Simulation summary

RPBE on rescaled r2SCAN geometries predicts that I bound to the Ir vacancy in IrO₂ (iridium dioxide) [P4₂/mnm, No. 136] (I adjacent to 6 O, relative to the defect-free crystal and gas-phase I2, pure Ir as reservoir for the removed Ir) (remark: not checked against measurements) has a solution energy without ZPE correction of 3.79 eV and a solution energy including r2SCAN zero-point energy of 3.82 eV. PBEsol on r2SCAN geometries gives Mo incorporated on the Hf sublattice (Mo_Hf) in HfB₂ (hafnium diboride) [P6/mmm, No. 191] (remark: not checked against measurements; may not be converged with the cell's size) a heat of solution of molybdenum (references: bulk Mo and bulk Hf) of 2.40 eV. RPBE on r2SCAN geometries gives Co incorporated on the W sublattice (Co_W) in W₂N (ditungsten nitride) [I4₁/amd, No. 141] (remark: not checked against measurements; the host's order may not be its lowest) a heat of solution of cobalt (references: bulk Co and bulk W) of -0.18 eV. PBEsol on r2SCAN geometries predicts that Au incorporated on the Ta sublattice (Au_Ta) in TiTaN₂ [I4₁/amd, No. 141] (atomically ordered alloy) (remark: not checked against measurements) has a heat of solution of gold (references: bulk Au and bulk Ta) of 6.26 eV. optB86b-vdW on r2SCAN geometries predicts that Pt on C's site in WC [P-6m2] (rich limits set by the pure elements or spontaneous vacancies, ignoring other compounds) (remark: not checked against measurements) has a solution energy of Pt under W-rich conditions, relative to bulk Pt of 7.59 eV and a solution energy of Pt under C-rich conditions, relative to bulk Pt of 8.08 eV. PBEsol on r2SCAN geometries predicts that a Ru interstitial (Ruᵢ) in TiSi₂ (titanium disilicide) [Cmcm, No. 63] (remark: not checked against measurements) has a solution energy of Ru relative to bulk Ru of 1.16 eV. HSE06 on r2SCAN geometries predicts that an extra Sr atom in hydrogenated amorphous silicon carbide (SiC:H) with 42% H (+2 charge state, Fermi level at the middle of the gap, averaged over supercells using the most stable site in each) (remark: not checked against measurements; the glass is a bond-switching model) has a dissolution energy with respect to a free Sr atom of -0.70 eV. r²SCAN gives Os incorporated on the Pt sublattice (Os_Pt) in PtAl₂ (platinum dialuminide) [Fm3̄m, No. 225] (remark: not checked against measurements) a heat of solution of osmium (references: bulk Os and bulk Pt) of 2.26 eV. optB86b-vdW on r2SCAN geometries predicts that Cu on Al's site in ScAl [Pm-3m] (rich limits set by the pure elements or spontaneous vacancies, ignoring other compounds) (remark: not checked against measurements) has a solution energy of Cu under Sc-rich conditions, relative to bulk Cu of -0.58 eV and a solution energy of Cu under Al-rich conditions, relative to bulk Cu of 0.37 eV. RPBE on rescaled r2SCAN geometries gives Br bound to the N vacancy in WN (tungsten mononitride) [Pm3̄m, No. 221] (Br coordination: 4 W + 8 N, vacancy E_f included, Br ref.: HBr with H₂ evolved, N ref.: pure element) (remark: not checked against measurements; the small cell strains the trapped impurity, raising its energy) a solution energy without ZPE correction of 5.66 eV and a solution energy including r2SCAN zero-point energy of 5.68 eV. r²SCAN predicts that F bound to the C vacancy in MoC (molybdenum monocarbide) [P6̄m2, No. 187] (F coordination: 6 Mo + 8 C, vacancy E_f included, F ref.: HF with H₂ evolved, C ref.: pure element) (remark: not checked against measurements) has a solution energy without ZPE correction of 2.06 eV and a ZPE-corrected solution energy of 2.01 eV. RPBE on r2SCAN geometries gives K on Ti's site in Ti2N [P42/mnm] (remark: not checked against measurements) a heat of solution of potassium (references: bulk K and bulk Ti) of 6.71 eV. RPBE on r2SCAN geometries predicts that an additional gold atom in the amorphous Ru₇₀Ta₃₀ matrix (initial guess: largest voids, structure relaxed, mean across sites) (remark: not checked against measurements; a learned potential made the glass) has a solution energy relative to bulk Au of 0.54 eV and a solution energy at the saddle point of the lowest-barrier hop, relative to bulk Au of 2.38 eV. HSE06 on r2SCAN geometries predicts that an extra Ir atom in porous organosilicate glass (SiCOH) with two methyl groups to three Si (charge state 0, averaged over the lowest-energy site in each cell) (remark: not checked against measurements; the glass is a bond-switching model) has a dissolution energy with respect to a free Ir atom of -2.49 eV. PBEsol on rescaled r2SCAN geometries predicts that a Cl interstitial (Clᵢ) in MoP (molybdenum phosphide) [P6̄m2, No. 187] (lowest-energy site, Cl coordinated by 3 Mo and 6 P, relative to gas-phase Cl₂) (remark: not checked against measurements) has a solution energy without ZPE correction of 6.25 eV and a solution energy including r2SCAN zero-point energy of 6.31 eV. r2SCAN+rVV10 on rescaled r2SCAN geometries predicts that a Cl interstitial (Clᵢ) in ZrSi₂ (zirconium disilicide) [Cmcm, No. 63] (minimum-energy configuration, Cl uptake from Cl₂ gas) (remark: not checked against measurements) has a solution energy without ZPE correction of 3.71 eV and a solution energy including r2SCAN zero-point energy of 3.73 eV.